{"compound": "acetylacetonate transfer from adsorbed Al(acac) to the Ru(10-15) surface to leave a bare Al adatom", "system": "acac: acetylacetonate", "method": "optB88-vdW//rev-vdW-DF2", "remark": "the same calculation in rev-vdW-DF2 missed its lab check; the barrier may be too low, as DFT didn't follow the whole path", "forward activation barrier from the adsorbed reactant [eV]": 1.12}